Computed values

Formula, Space group, Method, Result
Rb2KBa2W2O12As, "P-1, no. 2", r2SCAN0, high-frequency dielectric constant ε∞ 2.44; min. optical phonon freq. (Γ point) 28 cm⁻¹; wavenumber of the highest vibrational mode at the Brillouin zone center with TO–LO splitting 991 cm⁻¹
Li5Nb5WO18, P1, HSE06, theoretical band gap Eg 5.43 eV
Ti2ZrMgN4, "P4/mmm, no. 123", r²SCAN, theoretical band gap Eg 0.00 eV
SrSc2O4 (strontium scandate), "Cmcm, no. 63", Boltzmann equation in the hybrid HSE06, "relative coherence contribution to the lattice thermal conductivity at 300 K (BTE, HSE06) 5.42 %; κL,max/κL,min at 300 K (HSE06, BTE) 1.61; HSE06 Boltzmann-transport lattice thermal conductivity κl along the poorest-conducting direction at 300 K 6.65 W/(m K); mean ratio of phonon linewidth to phonon frequency at 300 K from the Boltzmann equation with HSE06 force constants 2.05 %; Tr(κph)/3 at 300 K at the HSE06 level 8.29 W/(m K)"